Simulation summary

Formula, Space group, System, Functional, Result
ScAsSe2Te, R3m, -, PBE+D3(BJ), lowest zone-center optical phonon frequency (negative if imaginary) 55.55 1/cm
In3GaSe3S, P3m1, -, PET-OMAD-S+D3(BJ) (machine-learned potential), lowest zone-center optical phonon frequency (negative if imaginary) 21.96 1/cm
ordered Si0.5Ge0.5, I-4m2, +2% axial strain in the [110] direction, MACE-MPA-0 (machine-learned potential), lowest zone-center optical phonon frequency (negative if imaginary) 93.04 1/cm
Al2NP, P3m1, +1.2% axial strain in the [1-100] direction, PET-OMAD-S (machine-learned potential), lowest zone-center optical phonon frequency (negative if imaginary) 141.1 1/cm
Hf-Cr-Fe compound HfCrFe2, P4/mmm, -, PET-MAD-S 1.6 (machine-learned potential), lowest zone-center optical phonon frequency (negative if imaginary) 91.96 1/cm
aurostibite (gold diantimonide), -, -, r2SCAN, lowest zone-center optical phonon frequency (negative if imaginary) 47.01 1/cm
ordered Zn0.5Cd0.5Cu2SiSe4, Pm, -, PET-OMat-S+D3(BJ) (machine-learned potential), lowest zone-center optical phonon frequency (negative if imaginary) 35.84 1/cm
FePtSi4 (iron platinum silicide), R-3m, -, PET-OMat-S (machine-learned potential), lowest zone-center optical phonon frequency (negative if imaginary) 75.11 1/cm
B20 ruthenium monosilicide, -, -0.75% (001) biaxial strain, CHGNet 0.3.0 (machine-learned potential), lowest zone-center optical phonon frequency (negative if imaginary) 41.71 1/cm
Be3In, P-6m2, -, PBEsol, lowest zone-center optical phonon frequency (negative if imaginary) 59.59 1/cm
CsCl-type nickel monoaluminide, -, -0.8% (111) biaxial strain, PET-OMat-S (machine-learned potential), lowest zone-center optical phonon frequency (negative if imaginary) 289.7 1/cm
ordered Ba0.75Ca0.25Cl2, Pm-3m, -, PBE, "lowest zone-center optical phonon frequency (negative if imaginary) -43.17 1/cm; mean electronic dielectric constant ε_∞ 2.938; n_avg (long-wavelength limit, mean over directions) 1.714; birefringence n_∥ − n_⊥ relative to the optic axis 0.000"